Calculated properties

Crystal, Space group, System, Method, Remark, Effective mass of electrons [m0]
OsP4, C2221, -, HSE12, -, 0.33
C₆H₇NO₃, P2₁/m, at 3 GPa, HSE06+D3(BJ), -, 2.38
LiBaOH, P4/nmm, -, LDA, -, 0.44
LiAl₂TaO₆ (lithium aluminum tantalum oxide), R3̄, -, BEEF-vdW, -, 1.75
CaBi2GeO6, R3, -, r²SCAN, -, 0.83
Sr3CaZn4O8, Pm, -, vdW-DF2, -, 0.33
C₄H₅BrN₂O, P1̄, at 2 GPa, HSE06+D3(BJ), doubtful, 2.93
carbon bisulfide (CS₂), P4₂/mnm, "+2.25% biaxial strain in the (001) plane, other dimensions held", HSE06+D3, -, 1.55
SrCuSF, P4/nmm, -, HSE, -, 0.35
AsGaO₂S, P4mm, -, r²SCAN, -, 0.26
Cs3SO4H, P-43m, +1% uniaxial strain along [111], GGA-PBEsol, -, 0.52
KBa₂O₆I, Fm3̄m, -, BEEF-vdW, -, 0.57
Mg₃HgS₃Se, Amm2, on the lattice of Cd3HgS3Se, v2-sregTM, -, 0.20
Sn4H8N2S2, C2/c, +1% biaxial strain in the (001) plane, rVV10, -, 0.61
Cs₄RbLiO₂Se, P4/mmm, -, GGA-PBEsol, -, 0.35
Li₂SnGeS₄, Cm, -0.5% biaxial strain in the (100) plane, HSE, -, 0.46